| compound | symmetry | system | theory | remark | result |
|---|---|---|---|---|---|
| a-InGaZnO4 at a low density of 5.53 g/cm³ | - | mean spectrum of 8 random O atoms, pristine, quenched model 6, 1 eV broadening, energies calibrated against the measured ZnO peak | LAK with a full core hole on r2SCAN geometries | not checked against measurements; a learned potential made the glass | peak cross-section of the O K-edge absorption (the only peak) 0.96 Mb |
| monoclinic hafnium oxide | P21/c | Sr_Hf-Cu_i pair, charge +2, spin 1/2, about C1 symmetry, nucleus: Hf with 7 O at 2.02 to 2.29 Å, 3.93 Å from the atom with the most spin | hybrid DFT (HSE06) | - | net spin on the atom (in its Voronoi cell) 0.005 electrons; net p spin on the atom (in its PAW sphere) 0.001 electrons; net d spin on the atom (in its PAW sphere) 0.003 electrons |
| the reaction Hf(NH2)F* → HfF* + NH2* on Hf/N-terminated HfN(100) | - | - | harmonic transition-state theory on rev-vdW-DF2 | this method missed its lab check on barriers | log10 of the forward rate constant in s⁻¹ (200 °C) -3.5; log10 of the forward rate constant in s⁻¹ (300 °C) -0.7; log10 of the forward rate constant in s⁻¹ (400 °C) 1.3; log10 of the backward rate constant in s⁻¹ (300 °C, per site at unit coverages) 11.6 |
| SiCl2N(CH3)2(ads) → SiClN(CH3)2(ads) + Cl(ads) on tetragonal MoSi2(110) (Mo/Si termination) | - | - | rev-vdW-DF2 | this method missed its lab check; no saddle was found on the path | energy of the proposed path's top above the adsorbed reactant 0.12 eV |
| tin adatom on copper (110) | - | - | r2SCAN+rVV10 | this method missed its lab check on barriers | hopping diffusion barrier in the easiest direction 0.262 eV; hopping diffusion barrier in the second easiest direction 1.279 eV; barrier for exchange with a surface atom 0.339 eV |
| In-Ga-Zn oxide (amorphous, 4:1:1 metal atomic ratio) | - | O atom (bonded to 3 In; 1.81 Å from the defect) at interstitial H (charge -1; as a hydroxyl; nearest metals In at 2.5 Å, In at 2.7 Å, In at 2.8 Å, In at 3.2 Å and In at 3.3 Å) | LAK on r2SCAN geometries | such values missed their lab check; a learned potential made the glass; metals trap two of the electrons, and in HSE06 such forms are almost never as stable as charge +1; includes a lasting rearrangement of the glass | quadrupole coupling C_Q of ¹⁷O 3.84 MHz |
| reaction IrO(Cp)* → Ir(Cp)* + O* on Ir(211) | - | - | harmonic transition-state theory on RPBE//rev-vdW-DF2 | an adsorbate's ring lies on the surface, and has nearly left its metal | log10 of the forward rate constant in s⁻¹ (200 °C) 8.6; log10 of the forward rate constant in s⁻¹ (300 °C) 9.3; log10 of the forward rate constant in s⁻¹ (400 °C) 9.8 |
| the aqueous cleavage of the Si-Cl bond of Si(SiH3)3-Cl (a cluster model of silicon after a halogen's etch) by OH⁻ | - | 6 further explicit waters, etchant at 1 mol/L, an alternative to the lowest path found, associative path | ωB97M-V/C-PCM//B3LYP-D4 | this method missed its lab check; rough, as a constrained structure stands in for a saddle | Gibbs energy barrier at 25 °C (largest rise from the reactants or any minimum reached first) 33.4 kJ/mol |
| reaction RuCp2* → Ru(cyclo[CCHCHCHCH])(Cp)* + H* on Ru(10-15) precovered with 11.8 H per nm² | - | slab cell with a surface area of 1.69 nm² | RPBE//rev-vdW-DF2 | - | energy of the transition state relative to the gas-phase reactant 1.15 eV |
| Zr2Al2O7 with an amorphous structure | - | one Ne atom, at one cell's bottleneck, in a ring of 4 Al, 1 Zr and 5 O atoms, centred 1.46 Å from the nearest atom of the undisturbed glass, closest contact Ne to O 2.18 Å | r2SCAN+rVV10 | not checked against measurements; a learned potential made the glass; bonds of the glass change | barrier to permeation (highest point of the easiest path through the glass, relative to the free gas) 2.76 eV; barrier to diffusion (highest point of the easiest path through the glass, relative to the lowest site) 2.48 eV; zero-point correction to the barrier to permeation 0.04 eV |
| amorphous Ga2O3 | - | O atom (neighbours Ga at 1.84 Å (which has 4 O), Ga at 1.94 Å (6 O), Ga at 2.02 Å (6 O), Ga at 2.22 Å (5 O)), defect-free, quenched sample 8, 1 eV broadening, energy scale calibrated to ZnO's measured peak | LAK with a full core hole on r2SCAN geometries | not checked against measurements; a learned potential made the glass | peak cross-section of the O K-edge absorption (1st of 2 peaks) 1.44 Mb; peak cross-section of the O K-edge absorption (2nd of 2 peaks) 0.78 Mb |
| zircon (ZrSiO4) | - | F_O-Vac_O pair, at the global minimum of its migration energy profile | DFT-PBEsol | a rival form or path lies close; not checked against measurements | lowest principal value of the elastic dipole (positive if it expands the crystal) (charge +1, Fermi level at the valence band top) -8.0 eV; middle principal value of the elastic dipole (positive if it expands the crystal) (charge +1, Fermi level at the valence band top) -3.6 eV; highest principal value of the elastic dipole (positive if it expands the crystal) (charge +1, Fermi level at the valence band top) -0.8 eV |